When the band of the Hf-Cl stretch of Cl bonded to Hf (one mode per cell) at the reacting site after the step O-HfCl3* + H → O-HfCl2* + HCl (earlier: HfCl4 binds at O-H and loses Cl as HCl) on α-cristobalite SiO2(101) with 4.9 single silanols per nm² (1.6 nm² cell) is calculated with rev-vdW-DF2 (remark: the product may have lower forms), the mean length of the stretching bonds is 2.403 Å.

We ran GGA-PBEsol on the band of the N-H stretch of hydrogen-bonded NH2 bonded to Hf and Si (the higher in wavenumber of 2 such; one mode per cell) at the reacting site after the step N-HfCl3* + NH3 → N-HfCl2(NH2)* + HCl (earlier: HfCl4 binds at N-H and loses Cl as HCl) on β-Si3N4(0001) with 6.0 NH2 and 6.0 NH per nm² (1.5 nm² cell) (remark: the product may have lower forms) and found that its mean length of the stretching bonds is 1.036 Å.

When the band of the antisymmetric C-H stretch of CH3 bonded to C (6 modes per cell) at the reacting site after the step O-H* + Si(OEt)4 → O-Si(OEt)3* + EtOH on amorphous InGaZnO4 with 6.9 OH per nm² (1.2 nm² cell) is calculated with rev-vdW-DF2 (remark: one small patch, and a learned potential made the glass; the product may have lower forms), the mean length of the stretching bonds is 1.103 Å.

We ran GGA-PBEsol on the band of the antisymmetric C-H stretch of CH2 bonded to C and Ir (one mode per cell) at the reacting site after the step Ru(EtCp)2 → C14H17Ru* + H* (Ru(EtCp)2 dissociates at a C-H bond of an ethyl's CH3) on bare Ir(111) (1.0 nm² cell) (remark: the product may have lower forms) and found that its mean length of the stretching bonds is 1.106 Å.

We ran rev-vdW-DF2 on the band of the Si-H stretch of SiH bonded to three Si (one mode per cell) at the reacting site before the step Si-H* + B2H6 → Si-B2H5* + H2 on Si(100)-(2×1) with the dangling bond of each dimer atom saturated by H (A_cell = 1.2 nm²) and found that its mean length of the stretching bonds is 1.505 Å.